DFT results

a-InGaO (In:Ga = 1:5), 108 O atoms, non-defective cell, melt-quench realization 7 / r²SCAN with semicore states (remark: such values missed their lab check; a learned potential made the glass) / average absolute nuclear quadrupole coupling constant C_Q of ¹⁷O across all sites: 4.79 MHz / average absolute ¹⁷O NQCC (C_Q) across the 89 sites bonded to 3 metal cations: 5.19 MHz / average absolute ¹⁷O NQCC (C_Q) across the 19 sites bonded to 4 metal cations: 2.91 MHz
h-boron nitride, Be_B–Vac_N pair, at the measured lattice, charge +1, spin 1/2, about Cs symmetry, nucleus: B with 3 N at 1.42 to 1.45 Å, 2.53 Å from the atom with the most spin / DFT-HSE06 (remark: this charge is never the stable one; in a test radical the isotropic part was over 25% off the all-electron value) / smallest-magnitude principal value of the ¹¹B hyperfine tensor: 23.4 MHz / principal ¹¹B hyperfine coupling constant with the second-largest absolute value: 23.9 MHz / ¹¹B principal hyperfine component Azz (largest in magnitude): 28.4 MHz / part of the ¹¹B hyperfine constant a_iso due to core-electron spin polarization: 0.48 MHz
amorphous In-Ga oxide (In:Ga = 2:1), O atom (neighbours In at 2.09 Å (which has 6 O), In at 2.19 Å (6 O), In at 2.20 Å (6 O), In at 2.30 Å (5 O); 2.88 Å from the defect) at an O vacancy (charge +2; the missing O was bonded to 4 In; nearest metals In at 1.8 Å, In at 2.3 Å, In at 2.5 Å, In at 2.8 Å and Ga at 3.5 Å) / HSE06 ΔSCF on r²SCAN geometries (remark: not checked against measurements; a learned potential made the glass; includes a lasting rearrangement of the glass; without the cell's charged background, about 0.2 eV higher per unit of positive charge) / core-electron binding energy shift ΔCEBE of O 1s from the O mean in the defect-free film: 0.28 eV
(110) face of GaAs with no preadsorbed species, etch step *Ga + *AsH2 + HCl(g) → *Ga-Cl + AsH3(g) (HCl turning AsH2 into AsH3; once the site has reacted with 2 HCl), A_cell = 1.35 nm² / r²SCAN+rVV10 / change in the slab's outward dipole per simulation cell on going from the unreacted surface to the saddle point: -0.07 e Å / change in perpendicular dipole moment per cell from the starting surface to the end of the step (positive towards the vacuum, any evolved gas removed): -0.35 e Å
interstitial Cl in the subsurface of Si-terminated NbSi2(10-12), 1.0 chlorine atoms per nm², in the most stable of the sites lying 2.15 to 4.3 Å under the surface / r²SCAN+rVV10 on rescaled rev-vdW-DF2 geometries (remark: the same calculation in rev-vdW-DF2 missed its lab check on pure metals; metastable, as a structure with a displaced host atom lies over 1 eV lower) / reaction energy for HCl(g) → Cl(absorbed) + ½ H2(g) (negative if exothermic): 6.41 eV
HfO2-on-SiO2 dielectric stack on the (001) surface of silicon, O atom (bonded to 3 Hf at 2.02 to 2.25 Å; 2.3 Å from the defect's centre; 3.3 Å into the amorphous HfO2 from the SiO2/HfO2 interface nearest the channel's upper face) at an O vacancy (charge +2; 2.7 Å into the amorphous HfO2 from the SiO2/HfO2 interface nearest the channel's upper face) in a stack / r²SCAN ΔSCF on HSE06 geometries (remark: atoms' shifts narrowly missed their lab check; one small model of the interface; a final state kept from drawing electrons into an empty level) / EB(O 1s, with defect) − EB(O 1s, same atom without defect): 0.77 eV
bare monoclinic HfO2(001), O atom (in C2H5O; bonded to C, and to 2 Hf of the surface) of reacted Si(OEt)4 (split into C6H15O3Si (on Hf and O) and C2H5O (on Hf)), coverage 0.95 per nm² / HSE06 ΔSCF on r²SCAN+rVV10 geometries (remark: not checked against measurements; the surface is metastable, as it has a lower form; other products may be lower) / O 1s core-level shift relative to O bonded to C and Si in gas-phase TEOS: -0.47 eV
Cu3Al [Pmmn], O at a vacancy of Cu near Cu on Al's site, with the a axis shorter than b / RPBE + defect scattering theory (remark: not checked against measurements) / Tr(Δρ0)/(3c) (c → 0): 14.7 μΩ cm per at.%
OH-terminated α-cristobalite SiO2(101) bearing 4.9 single Si–OH groups per square nanometer, C atom (in a molecule with no bond to the surface; bonded to 3 H and N) of intact adsorbed MeNH2, areal coverage of 0.61 per square nanometer / r²SCAN+rVV10 / interatomic distance between bonded C and H atoms: 1.09 angstrom / interatomic distance between bonded C and N atoms: 1.47 angstrom / height z (z = 0 at the top heavy atom of the adsorbate-free surface): 1.3 angstrom
SiMe3Cl adsorbed on Cu(100), with half a layer of Cl in fourfold hollows (c(2×2)), molecular adsorption, coverage 0.99 nm⁻² / vdW-DF2 (remark: not checked against measurements) / adsorption energy (negative if bound): -0.37 eV
Ru (elemental ruthenium) [P63/mmc, no. 194], defect pair of interstitial oxygen and off-center fluorine substituting for ruthenium, supercell of 96 sites, d(F–O) = 3.36 Å, no host neighbors in common, CN(F–Ru) = 3, CN(O–Ru) = 4 / DFT-r2SCAN (remark: not checked against measurements; may include binding to the vacancy beside F; the interaction reaches far, so further shells and periodic images may matter) / binding energy of the complex (positive if association is favoured): 0.428 eV
3C-carborundum, point defect Mg_Si, 3C, charge state -1, S = 1/2, approx. C_3v symmetry / DD-PBE0 on HSE06 geometries / N↑ − N↓ summed over all C atoms: 0.91 electrons / N↑ − N↓ summed over all Mg atoms: 0.05 electrons / N↑ − N↓ summed over all Si atoms: 0.04 electrons
bare Al(111) surface, C atom (in C5H5Co; bonded to H, 2 C and Co; one of 5 alike) of the adsorbed product of the step Co(C5H5)(CO)* → Co(C5H5)* + CO* (earlier: CoCp(CO)2 dissociates at its bond to CO), areal coverage of 0.91 per square nanometer / RPBE ΔSCF on r²SCAN+rVV10 geometries (remark: its lab check passed, but had no case like this; the product may have lower forms) / C 1s binding energy (referenced to the Fermi level, calibrated to one measured line): 284.51 eV
vacant O site near the boundary between SiO2 and GaN(1-100), distance to interface 1 = 3.9 Å, in a-SiO2, Si coordination number 2 / DFT-r2SCAN (remark: one site in one model; shallow levels aren't counted) / stable charge state at the VBM of GaN: 2 e / q (EF at GaN CBM): 0.00 e
wurtzite AlN [P63mc], Ga on Al's site next to a vacancy of Al, net spin 2 μB at charge -1 and 1 μB at charge -2 / DD-r²SCAN + one-dimensional multiphonon theory with HSE06 coupling (remark: from an extrapolated curve; other routes probably dominate; such values missed their lab check badly, and real capture can be far faster) / σp(T = 300 K) for direct multiphonon capture of a hole at a defect of charge -2: 9.5e-24 cm²
AlI* → Al* + I* on Al/Co-terminated CoAl(110) with 6.6 O/nm² preadsorbed, slab cell with a surface area of 0.91 nm² / r²SCAN+rVV10//rev-vdW-DF2 (remark: the same calculation in rev-vdW-DF2 missed its lab check on clean surfaces' barriers; the energy of spin polarization is rev-vdW-DF2's; the slab's lower magnetic state isn't used; the clean surface's value is doubtful) / TS energy shift, covered minus clean surface, gas-referenced: -0.32 eV
Co atom inserted into amorphous Zn2SiO4, defect charge 0, energetically preferred site of each cell, arithmetic mean over cells / DFT-r2SCAN (remark: not checked against measurements; a learned potential made the glass; charge or spin leaves the guest in some cells) / dissolution energy relative to bulk Co: 1.15 eV / dissolution energy with respect to a free Co atom: -3.48 eV
hydroxylated (0001) slab of wurtzite ZnO (bridging OH: 5.6 nm⁻²), C atom (in C4H10In; bonded to 3 H and C; one of 2 alike) of the adsorbed product of the step O-H* + InEt3 → O-InEt2* + C2H6, areal coverage of 0.92 per square nanometer / HSE06 ΔSCF on r²SCAN+rVV10 geometries (remark: not checked against measurements; the slab has an unscreened polarization field; the product may have lower forms) / core-level C 1s binding-energy shift (relative to C bonded to 3 H and C in gaseous InEt3): -2.04 eV
a-GaZnO (Ga:Zn = 1:1), O atom (bonded to 2 Ga and 1 Zn; 3.47 Å from the defect) at interstitial H (charge +1; as a hydroxyl; nearest metals Zn at 2.5 Å, Ga at 2.5 Å, Ga at 2.5 Å, Ga at 2.6 Å and Zn at 2.8 Å) / DFT-r2SCAN (remark: not checked against measurements; a learned potential made the glass; includes a lasting rearrangement of the glass; without the cell's charged background, about 0.2 eV higher per unit of positive charge; with the core hole its sign may differ) / initial-state O 1s core-level shift (CLS) from the mean O binding energy in the defect-free film: 0.00 eV / initial-state O 1s core-level shift (CLS) from the same atom's binding energy in the pristine structure: -0.09 eV
HF2⁻-induced Si–C bond scission in Si(OH)3–CH3 (low-k OSG cluster model) in aqueous solution, associative attack at 1 molar etchant, with 2 more water molecules included explicitly / PBE0-D3(BJ)/SMD//B3LYP-D4 (remark: this method missed its lab check) / activation free energy at 25 °C (largest rise from the reactants or any earlier minimum): 154.0 kJ/mol / log10(k_Eyring/s⁻¹) per bond at 25 °C with 1 mol/L etchant: -14.2
bare W(110), Zn atom (bonded to 4 W of the surface) of the adsorbed product of the step ZnEt* → Zn* + Et* (earlier: ZnEt2 dissociates at its bond to Et), coverage 0.88 per nm² / r²SCAN on r²SCAN+rVV10 geometries (remark: the product may have lower forms) / Q_Bader of Zn (ground state): -0.14 e / final-state Bader charge of Zn, including the core-hole charge: -0.07 e / Bader electrons gained by the adsorbate upon core-hole creation (overestimates the charge transfer): 0.92
HfZrO4 [Pc], Pt on Hf's site, polar orthorhombic phase, Hf and Zr in alternate (001) planes, charge -1, spin 1/2, about C1 symmetry, nucleus: Zr with 7 O at 2.03 to 2.28 Å, 3.22 Å from the atom with the most spin / DD-PBE0 on HSE06 geometries / Voronoi spin population of the atom: -0.002 electrons
amorphous oxide with a metal composition of In:Ga:Zn = 3:2:1, In atom (bonded to 6 O at 2.06 to 2.40 Å), non-defective cell, melt-quench realization 3 / r²SCAN with semicore states (remark: such values missed their lab check, which had only other elements; a learned potential made the glass) / ¹¹⁵In NMR quadrupolar coupling parameter C_Q: -226 MHz
O added to a regular As-As bond near the interface of Al2O3 on the As-terminated (001) face of GaAs, top interface Al2O3/GaAs(001) with As termination, no. 1, 1.0 Å on the GaAs side / DFT-HSE06 (remark: one site in one model; the passivant doesn't stay bonded at the defect; the defect moves or rebonds away from this site; includes a wider rearrangement of the stack; not checked against measurements) / oxygen binding energy (positive when bound, relative to the free atom) for a charge-conserving reaction at q = 0: 4.84 eV / oxygen binding energy (positive when bound, relative to the free atom) for a charge-conserving reaction at q = -1: 5.17 eV / binding energy (BE) relative to gas-phase atomic O (EF − E_VBM = 0 in GaAs, positive means bound): 4.84 eV / BE w.r.t. free O atom (positive = bound, midgap EF in GaAs): 4.84 eV